First-principles data

| Crystal | System | Functional | Remark | Result |
|---|---|---|---|---|
| sulfur on Mo sites in the tetragonal MoSi2(110) / Ti-terminated TiN(111) coincidence interface | substituting on the most open Mo site, one solute atom per 0.71 nm², matched at 4:9 surface cells, rotated by 0.1°, TiN strained by 0.9% and 0.6% | DFT (r2SCAN) | not checked against measurements; an idealized interface, with no sites tried inside the TiN | segregation energy E_seg (zero: solute substituting in bulk MoSi2, negative: bound) -3.52 eV |
| Cl substituting for Si at the metastable form of the coincidence interface of tetragonal MoSi2(110) with O-terminated α-quartz SiO2(0001) | one impurity atom per 1.59 nm², near-coincidence match of 9:7 surface cells, in-plane rotation 19°, misfit accommodated by straining SiO2 4.4% and 4% | DFT (PBEsol) | not checked against measurements; an idealized interface, with no sites tried inside the SiO2; the partner has distorted; the clean interface may be only metastable; the solute relaxes over 1 Å off that site | solute binding energy at the most stable site relative to a substitutional site in bulk MoSi2, negative if bound -3.76 eV |
| Mo substituting for Si at the coincidence interface of tetragonal MoSi2(110) with β-Si3N4(0001) | 1 antisite/0.53 nm², 3:1 surface-cell match, twist angle 29.9°, strain in Si3N4 of 3.1% and 2.8% | DFT (r2SCAN) | not checked against measurements; an idealized interface, with no sites tried inside the Si3N4 | solute binding energy at the most stable site relative to a substitutional site in bulk MoSi2, negative if bound -3.60 eV |
| P substituting for Mo at the (211) twin boundary in C11b MoSi2 | substituting on the most open Mo site, one solute atom per 0.85 nm² | DFT (r2SCAN) | not checked against measurements | segregation energy E_seg (zero: solute substituting in bulk MoSi2, negative: bound) -2.01 eV |